Computed values

wurtzite AlN (P63mc), B on N's site, charge -2 by PBEsol (partly with r2SCAN force constants) + T-matrix (remark: not checked against measurements; the defect's scattering is probably a little low; a charged defect's resonance can depend on the cell's size; the change in the bonds probably reaches beyond the atoms calculated) → lowest resonant phonon-scattering frequency (sharp or broad, from the scattering phase shifts) 3.3 THz